With r²SCAN, we obtain for the (110) surface of Ca2SnO4 in Pmc21 a surface energy of 1.43 J/m².

With r²SCAN, we obtain for LiZnTiVN4 (110) in I-4 a surface energy of 1.81 J/m².

Calculations on Sb2TeSe2 (110) in Pnma with r2SCAN+rVV10 yield a surface energy of 0.29 J/m².

Calculations on Ti3Ru2OsP3 (102) in Amm2 with r2SCAN+rVV10 yield a surface energy of 2.07 J/m².

Calculations on TlAu3S2 (011) in Ima2 with r²SCAN yield a surface energy of 0.45 J/m².

Calculations on the (10-10) surface of Hf3Te2Se4 in P31m with r2SCAN+rVV10 yield a surface energy of 0.83 J/m².

With r²SCAN, we obtain for AcPtSb (0001) in P6_3/mmc a surface energy of 1.15 J/m².

Calculations on iron orthovanadate-IV (111) with r2SCAN+U yield a surface energy of 0.81 J/m².